At the PET-MAD-S 1.6 (machine-learned potential) level, monoclinic Al2AsGa2P2Sb (space group #8) shows a volume per atom of 23 Å^3/atom.
At the GGA-PBEsol level, a 2D form of bismuth triselenide shows a conduction band minimum below the vacuum level of 5.1 eV.
At the r²SCAN+D3(BJ) level, trigonal lutetium oxyselenide (space group #164) shows a volume per atom of 16 Å^3/atom.
According to PBE0@PBE, hexagonal Al5C3N (space group #194) (-1% strain applied along the [0001] axis) has a theoretical min. direct gap of 3.799 eV.
At the PET-OMAD-S+D3(BJ) (machine-learned potential) level, AgBiO2 (space group Pmc21) (+2% biaxial strain in the (001) plane) (remark: doubtful: it relaxed to a cell whose proportions differ from the given one's by over 8%) shows a volume per atom of 15 Å^3/atom.
At the GGA-PBEsol level, tetragonal CoGeNiSi (space group #99) (-1.5% equibiaxial strain in (100)) shows a density of states N(E) averaged over approximately E_F ± 0.2 eV of 0.516 states/eV per atom, an average electron speed at the Fermi level of 3.257 10⁵ m/s, a strain energy of 2.685 meV per atom and a mean in-plane stress σ_∥ (positive = tensile) of -2.343 GPa.
At the PET-OMat-S (machine-learned potential) level, LaNi2Ge2 (space group I4/mmm) (+1% uniaxial strain along [001]) shows a volume per atom of 18 Å^3/atom.
At the PBE+D3(BJ) level, trigonal GaIn3Se4 (space group #156) (+2% axial strain along [11-20] at fixed cross-section) (remark: doubtful: the gap is so narrow that the bands may be inverted) shows an electron effective mass of 0.06 m_e.